Computed values

* InGaZnO₄ with an amorphous structure, 11 O atoms (those within 4 Å of the defect) at an O vacancy (charge +2; the missing O was bonded to 2 In, 1 Ga and 1 Zn; nearest metals Ga at 2.1 Å, In at 2.4 Å, Zn at 2.6 Å, In at 2.8 Å and Zn at 3.2 Å): DFT (r2SCAN) (remark: not checked against measurements; a learned potential made the glass; includes a lasting rearrangement of the glass; without the cell's charged background, about 0.2 eV higher per unit of positive charge) mean initial-state O 1s binding-energy shift (relative to the same atoms without the defect) 0.18 eV